In-Ga-O in the amorphous phase (In:Ga at. ratio 2:1), O atom (neighbours In at 2.09 Å (which has 6 O), In at 2.19 Å (6 O), In at 2.20 Å (6 O), In at 2.30 Å (5 O); 2.88 Å from the defect) at an O vacancy (charge +2; the missing O was bonded to 4 In; nearest metals In at 1.8 Å, In at 2.3 Å, In at 2.5 Å, In at 2.8 Å and Ga at 3.5 Å)
functional: HSE06 ΔSCF on r2SCAN geometries
remark: not checked against measurements; a learned potential made the glass; includes a lasting rearrangement of the glass; without the cell's charged background, about 0.2 eV higher per unit of positive charge
O 1s core-level binding energy shift relative to the O average in the defect-free film: 0.28 eV